Simulation summary

Q: What does PBEsol+SOC give for ErPdSb (F-43m)?
A: The net moment is 0.9 μB per atom.

Task: estimate the LDA+U result for CaVZnF6 (P312) (biaxial ε∥ = +3.6%, (0001) plane).
Answer: net moment 0.3 μB per atom